Calculations on Ag2Zn2AlGaSe6 [P1] (-1.5% uniaxial strain along [010]) with DFT-r2SCAN yield a computed band gap of 0.8 eV.

With DFT-PBEsol, we obtain for tetragonal intermetallic Pd<sub>2</sub>Ag [No. 139] a lattice constant a of 2.754 Å, a lattice constant c of 12.00 Å, a density of 11.71 g/cm³ and a mean distance to the nearest neighbour of 2.747 Å.

With DFT-HSE06, we obtain for Mg3BN3 [P4/mmm] (+1% biaxial strain in the (001) plane) an onset of strong absorption (10 per μm) of 4.620 eV, a reflectance at 589 nm of 12.46 %, a refractive index at 589 nm of 2.090, an extinction coefficient at 589 nm of 0.033, a refractive index at 193 nm of 2.318 and an extinction coefficient at 193 nm of 0.489.

With DFT-HSE06, we obtain for monoclinic Cd<sub>3</sub>Mg<sub>3</sub>Se<sub>2</sub>Te<sub>4</sub> [No. 8] a mean distance from the Mg site to its 4 nearest neighbours of 2.751 Å.

Calculations on hexagonal Ga<sub>4</sub>SbAs<sub>3</sub> [No. 186] (constrained to the Ga<sub>4</sub>SbP<sub>3</sub> lattice) with DFT-PBEsol yield an elastic constant C33 of 186.6 GPa, an elastic constant C44 of 31.41 GPa, a Poisson's ratio (Hill average) of 0.314, a longitudinal speed of sound in a polycrystal of 5.025 km/s, a transverse speed of sound in a polycrystal of 2.615 km/s and an elastic Debye temperature of 311.1 K.

Calculations on tetragonal intermetallic IrRuNi<sub>4</sub>Al<sub>6</sub> [No. 107] with MS2 yield a density of states within about 0.4 eV of the Fermi level of 0.391 states/eV per atom.

With DFT (LDA), we obtain for MnCo2Ni5 [Cmmm] a computed band gap of 0.0 eV.

With GLLB-SC, we obtain for rutile GeO<sub>2</sub> [No. 136] a hole mass (harmonic mean over directions) of 1.484 m_e.

With r2SCAN+D3(BJ), we obtain for tetragonal YCu<sub>2</sub>Sc<sub>2</sub>Te<sub>2</sub>O<sub>4</sub> [No. 139] a computed band gap of 0.0 eV.

Calculations on trigonal Ti<sub>3</sub>Se<sub>2</sub>Te<sub>4</sub> [No. 164] with PBEsol+DMFT yield a largest lasting moment of a d shell in the paramagnet of 0.140 μB, a largest instantaneous moment of a d shell of 1.546 μB and a mass enhancement of the quasiparticles of 1.154.

With DFT-PBEsol, we obtain for tetragonal intermetallic MnCo<sub>2</sub>Ni<sub>9</sub> [No. 139] (56% unlike-species pairs, I4/mmm ordering) a magnetic moment of 1.1 μB per atom.

Calculations on Pd4Ag2ZnGa [P4/mmm] with DFT-HSE06 yield a formation energy of -0.6 eV per atom.

With PET-OMat-S (machine-learned potential), we obtain for trigonal lutetium titanium tin nitride (Lu<sub>3</sub>TiSn<sub>2</sub>N<sub>2</sub>) [No. 156] a lowest optical phonon at the zone centre (negative if imaginary) of 49.64 cm⁻¹.

Calculations on WMoRuCu [Pmm2] with vdW-DF-cx yield a density of states within about 0.2 eV of the Fermi level of 0.752 states/eV per atom and a mean Fermi velocity of 3.956 10⁵ m/s.

Calculations on tetragonal intermetallic TaAl [No. 123] with LAK yield a density of states within about 0.2 eV of the Fermi level of 0.380 states/eV per atom and a mean Fermi velocity of 6.336 10⁵ m/s.

With HLE17, we obtain for B4BiAsSb2 [Amm2] (+1.6% biaxial strain in the (001) plane, other dimensions held) a computed smallest direct gap of 0.540 eV.